{"compound": "the reaction CHNH2* → CHNH* + H* on Ni(111)", "method": "harmonic transition-state theory on RPBE//rev-vdW-DF2", "log10 of the forward rate constant in s⁻¹ (200 °C)": 5.1, "log10 of the forward rate constant in s⁻¹ (300 °C)": 6.6, "log10 of the forward rate constant in s⁻¹ (400 °C)": 7.7, "log10 of the backward rate constant in s⁻¹ (300 °C, per site at unit coverages)": 3.4}
{"compound": "the reaction Mo(NH2)(HF)F5* → Mo(NH2)F5* + HF* on Mo/N-terminated β-Mo2N(001)", "method": "harmonic transition-state theory on RPBE//rev-vdW-DF2", "log10 of the forward rate constant in s⁻¹ (200 °C)": 11.8, "log10 of the forward rate constant in s⁻¹ (300 °C)": 12.0, "log10 of the forward rate constant in s⁻¹ (400 °C)": 12.2, "log10 of the backward rate constant in s⁻¹ (300 °C, per site at unit coverages)": 11.0}
{"compound": "splitting of surface-bound SiH2SiH2 into 2 surface-bound SiH2 fragments on silicon-terminated CoSi2(111)", "method": "harmonic transition-state theory on optB88-vdW//rev-vdW-DF2", "remark": "the same calculation in rev-vdW-DF2 missed its lab check on barriers; a bond is so stretched that an adsorbate may be little more than its pieces; no saddle was found on the path", "log10 of the forward rate constant in s⁻¹ (200 °C)": 13.0, "log10 of the forward rate constant in s⁻¹ (300 °C)": 13.1, "log10 of the forward rate constant in s⁻¹ (400 °C)": 13.1}
{"compound": "*CH2NH → *CH2 + *NH on the Si-terminated (112) facet of tetragonal-phase WSi2", "method": "harmonic transition-state theory on RPBE//rev-vdW-DF2", "log10 of the forward rate constant in s⁻¹ (200 °C)": -0.8, "log10 of the forward rate constant in s⁻¹ (300 °C)": 1.7, "log10 of the forward rate constant in s⁻¹ (400 °C)": 3.5, "log10 of the reaction probability per collision from the gas (300 °C)": -5.9}
{"compound": "the reaction MoF2* + H* → MoF* + HF* on Mo(321)", "method": "harmonic transition-state theory on RPBE//rev-vdW-DF2", "remark": "the path may rise further; only an estimate, as no saddle converged", "log10 of the forward rate constant in s⁻¹ (200 °C, per site at unit coverages)": -11.6, "log10 of the forward rate constant in s⁻¹ (300 °C, per site at unit coverages)": -7.4, "log10 of the forward rate constant in s⁻¹ (400 °C, per site at unit coverages)": -4.5, "log10 of the backward rate constant in s⁻¹ (300 °C, per site at unit coverages)": 2.2}
{"compound": "reaction Ru(cymene)(chd)* → Ru(cyclo[C(CH(CH2)(CH3))CHCHC(CH3)CHCH])(chd)* + H* on Ru(10-15)", "system": "chd: 1,3-cyclohexadiene, cymene: p-cymene", "method": "harmonic transition-state theory on rev-vdW-DF2", "remark": "this method missed its lab check on barriers", "log10 of the forward rate constant in s⁻¹ (200 °C)": 6.4, "log10 of the forward rate constant in s⁻¹ (300 °C)": 7.4, "log10 of the forward rate constant in s⁻¹ (400 °C)": 8.2, "log10 of the backward rate constant in s⁻¹ (300 °C, per site at unit coverages)": 7.5, "log10 of the reaction probability per collision from the gas (300 °C)": 0.0}
{"compound": "dissociation of Ta(NH)F5* into Ta(NH)F4* and F* on N-terminated ε-TaN(10-11)", "method": "harmonic transition-state theory on rev-vdW-DF2", "remark": "this method missed its lab check on barriers; the barrier may be far too high, as the path may not begin at the reactant's lowest pose", "log10 of the forward rate constant in s⁻¹ (200 °C)": 7.6, "log10 of the forward rate constant in s⁻¹ (300 °C)": 8.5, "log10 of the forward rate constant in s⁻¹ (400 °C)": 9.2, "log10 of the backward rate constant in s⁻¹ (300 °C, per site at unit coverages)": -2.7}
{"compound": "the reaction Ti(N(CH3)2)(NH)* → Ti(N(CH3)2)N* + H* on N/Ti-terminated TiN(100)", "method": "harmonic transition-state theory on rev-vdW-DF2", "remark": "this method missed its lab check on barriers; the barrier may be too low, as DFT didn't follow the whole path", "log10 of the forward rate constant in s⁻¹ (200 °C)": 3.1, "log10 of the forward rate constant in s⁻¹ (300 °C)": 4.8, "log10 of the forward rate constant in s⁻¹ (400 °C)": 6.0, "log10 of the backward rate constant in s⁻¹ (300 °C, per site at unit coverages)": 12.2}